formula & system & functional & remark & result \\
\hline
near-interface V_O–F complex for SiO2 on Si0.75Ge0.25(001) pseudomorphically strained to Si & 0.3 angstroms inside the Si0.75Ge0.25 from interface 1 & DFT-HSE06 & one site in one model; this method missed its lab check & +1/-1 CTL relative to the Si0.75Ge0.25 VBM 0.68 eV \\
interstitial Ge near the interface of HfO2/SiO2 on Si0.75Ge0.25(001) strained to Si & 7.0 Å into the Si0.75Ge0.25 from interface 4, the lower (001) face of Si0.75Ge0.25 against SiO2, bonded to 2 Ge + 4 Si at charge +2, bonded to 3 Si at charge -2 & DFT-HSE06 & one site in one model; a metastable level; this method missed its lab check & +1/0 CTL relative to the Si0.75Ge0.25 VBM 0.08 eV; Ec − E(+1/0), Si0.75Ge0.25 0.84 eV; thermodynamic charge-state transition energy (+1/0) measured from the valence band top of amorphous HfO2 3.55 eV; separation between the amorphous HfO2 conduction-band edge and the +1/0 trap level, EC − Et 2.00 eV; thermodynamic charge-state transition energy (+1/0) measured from the valence band top of amorphous SiO2 4.12 eV; separation between the amorphous SiO2 conduction-band edge and the +1/0 trap level, EC − Et 3.35 eV \\
N on Si's site near the interface of pseudomorphic Si0.75Ge0.25 on Si(001) & 3.1 Å from the interface 1 plane, in Si0.75Ge0.25, coordinated to 4 Si & DFT-r2SCAN & one site in one model; the same calculation in HSE06 missed its lab check & 0/-1 CTL relative to the Si0.75Ge0.25 VBM 0.38 eV \\